DFT-r2SCAN run on VMoFe2 (P4/mmm), (110) surface, 5.8 Å film (remark: doubtful) finished: electron work function = 4.55 eV
DFT-r2SCAN run on monoclinic AuLaPdSn2 (P2_1/m, No. 11), (0 1 0) surface plane, 4.6 Å thick layer finished: electron work function = 4.22 eV
rev-vdW-DF2 run on ZrVS2Se2 (P2/m), sheet, 2 layers finished: electron work function = 5.76 eV
DFT (LDA) run on AuNiSbSn, (11-20) surface slab, film thickness ~10 Å, plane indexed on the ordered lattice, Pb replacing the outermost Sn atoms finished: electron work function = 4.59 eV
DFT-PBEsol run on monoclinic Co3Ni6Pd (P2_1/m, No. 11), (0 1 0) surface plane, 7.0 Å thick layer finished: electron work function = 4.94 eV
DFT-r2SCAN run on tetragonal CaPt3Si (I4mm, No. 107), (1 0 0) surface plane, 8.0 Å thick layer finished: electron work function = 4.08 eV
DFT-r2SCAN run on hexagonal AlC2Cr4Ge (P-6m2, No. 187), (11-20) surface plane, 5.7 Å thick layer finished: electron work function = 4.24 eV
DFT-HSE06 run on tetragonal Au4Sc (I4/m, No. 87), (0 0 1) surface plane, 6.0 Å thick layer finished: electron work function = 4.24 eV
DFT-HSE06 run on Rh8W, (110) surface slab, approximately 11 Å thick, {100} in cubic notation, with cobalt replacing the outermost rhodium (remark: doubtful: the result may owe much to the strain of another method's geometry) finished: electron work function = 3.69 eV
DFT-r2SCAN run on Nb3Ru (Cmcm), (001) surface, 9.0 Å film finished: electron work function = 4.38 eV
DFT-HSE06 run on tetragonal Ga3V (I4/mmm, No. 139), (1 0 0) surface plane, 9.2 Å thick layer finished: electron work function = 4.51 eV
rev-vdW-DF2 run on rhombohedral Ca8Pd6Sr (R-3, No. 148), (0001) surface plane, 12.0 Å thick layer finished: electron work function = 2.48 eV
DFT-PBEsol run on In2AsSb (P4/nmm), (101) surface, 8.5 Å film finished: electron work function = 4.10 eV
DFT-r2SCAN run on Al5Fe4Ir, (110) surface slab, ~8 Å thick, outermost Al replaced by In (remark: doubtful) finished: electron work function = 4.10 eV
DFT-PBEsol run on Mg2SeI2, neutral Mg vacancy in a sheet, 35-atom cell finished: electron work function = 6.17 eV
DFT-HSE06 run on CaSn2, (10-10) surface slab, ~12 Å thick, outermost Sn replaced by Ga (remark: doubtful: this k-mesh is coarse for a metal) finished: electron work function = 3.94 eV
DFT-r2SCAN run on monoclinic Ag4In2Zn (C2/m, No. 12), (1 0 0) surface plane, 5.8 Å thick layer finished: electron work function = 4.12 eV
DFT-PBEsol run on SmH2 (Fm-3m), (311) surface, 8.2 Å film finished: electron work function = 2.52 eV
DFT-r2SCAN run on cubic AuPdScZn (F-43m, No. 216), (1 1 0) surface plane, 9.0 Å thick layer finished: electron work function = 4.12 eV
MS1 run on TaReSi (P-62m), (10-10) surface, 17.8 Å film finished: electron work function = 4.50 eV
DFT (LDA) run on rhombohedral ordered Sr0.5Ca0.5F (R-3m, No. 166), (10-10) surface plane, 11.8 Å thick layer finished: electron work function = 1.72 eV
DFT-PBEsol run on trigonal Ag2Br6Rh (P-31m, No. 162), atomically thin sheet, 2L (remark: doubtful) finished: electron work function = 6.10 eV
HISS run on orthorhombic CuGeZr (Pnma, No. 62), (0 0 1) surface plane, 14.6 Å thick layer finished: electron work function = 3.31 eV
DFT-HSE06 run on monoclinic AuV (P2_1/m, No. 11), (0 1 0) surface plane, 4.1 Å thick layer (remark: doubtful) finished: electron work function = 4.28 eV